BEEF-vdW on rev-vdW-DF2 geometries predicts that an ordered monolayer of the thiol C18H38S (R-SH → RS* + H*, R = octadecyl, H* on a surface anion) on bare anatase TiO2(101) (3.45 molecules per nm², 2 per cell) (remark: not checked against measurements; protons moved, so the layer isn't quite the equation's product) has a monolayer formation energy per molecule from the uncoated substrate and the vapor (negative values favorable) of -1.71 eV.

r2SCAN+rVV10 on rev-vdW-DF2 geometries gives an ordered monolayer of the sulfonic acid C4H10O3S (R-SO3H → RSO3* + H*, R = butyl, H* on a surface anion) on bare monoclinic HfO2(-111) (4.58 molecules per nm², 2 per cell) (remark: not checked against measurements) a monolayer formation energy per molecule from the uncoated substrate and the vapor (negative values favorable) of -2.91 eV.

rev-vdW-DF2 predicts that an ordered monolayer of the alcohol C12H26O (R-OH → RO* + ½ H2, R = dodecyl) on clean copper (111) surface (5.21 molecules per nm², 2 per cell) (remark: not checked against measurements) has a monolayer formation energy per molecule from the uncoated substrate and the vapor (negative values favorable) of -1.06 eV, an area-normalised energy of reaction between the uncoated substrate and the vapour (negative when exothermic) of -5.5 eV/nm² and a work function of the bare surface of 5.07 eV.

rev-vdW-DF2 gives an ordered monolayer of the phosphonic acid C11H25O4P (R-PO(OH)2 → RPO3H* + H*, R = 11-hydroxyundecyl, H* on a surface anion) on pristine α-Al2O3(0001) (2.56 molecules per nm², 1 per cell) (remark: not checked against measurements; protons moved, so the layer isn't quite the equation's product; includes a rearrangement of the surface) a monolayer formation energy per molecule from the uncoated substrate and the vapor (negative values favorable) of -5.14 eV and an area-normalised energy of reaction between the uncoated substrate and the vapour (negative when exothermic) of -13.1 eV/nm².

BEEF-vdW on rev-vdW-DF2 geometries gives an ordered monolayer of the phosphonic acid C12H11O3P (R-PO(OH)2 → RPO3H* + ½ H2, R = biphenyl-4-yl) on bare TiN(100) (3.2 molecules per nm², 2 per cell) (remark: not checked against measurements) a monolayer formation energy per molecule from the uncoated substrate and the vapor (negative values favorable) of -3.20 eV and a work function of the bare surface of 3.15 eV.

r2SCAN+rVV10 on rev-vdW-DF2 geometries predicts that an ordered monolayer of the alkyne C8H6 (R-C≡CH → RCC* + ½ H2, R = phenyl) on clean ruthenium (0001) surface (4.54 molecules per nm², 2 per cell) (remark: not checked against measurements) has a monolayer formation energy per molecule from the uncoated substrate and the vapor (negative values favorable) of -3.00 eV and a work function of the bare surface of 5.16 eV.

r2SCAN+rVV10 on rev-vdW-DF2 geometries predicts that an ordered monolayer of the phosphonic acid C8H19O3P (R-PO(OH)2 → RPO3H* + ½ H2, R = octyl) on clean molybdenum (110) surface (3.58 molecules per nm², 1 per cell) (remark: not checked against measurements) has a monolayer formation energy per molecule from the uncoated substrate and the vapor (negative values favorable) of -3.45 eV and a work function of the bare surface of 4.76 eV.

rev-vdW-DF2 gives an ordered monolayer of the sulfonic acid C18H38O3S (R-SO3H → RSO3* + H*, R = octadecyl, H* on a surface anion) on unmodified Cu2O (111) surface (4.84 molecules per nm², 3 per cell) (remark: not checked against measurements; a non-stoichiometric surface may be more stable; not every molecule is bonded to the surface; protons moved, so the layer isn't quite the equation's product; includes a rearrangement of the surface) a monolayer formation energy per molecule from the uncoated substrate and the vapor (negative values favorable) of -3.00 eV and an area-normalised energy of reaction between the uncoated substrate and the vapour (negative when exothermic) of -14.5 eV/nm².

optB88-vdW on rev-vdW-DF2 geometries gives an ordered monolayer of the carboxylic acid C12H24O3 (R-COOH → RCOO* + ½ H2, R = 11-hydroxyundecyl) on clean tungsten (110) surface (3.54 molecules per nm², 1 per cell) (remark: not checked against measurements; a carboxylate has bent over, and binds through its carbon too) a monolayer formation energy per molecule from the uncoated substrate and the vapor (negative values favorable) of -3.58 eV.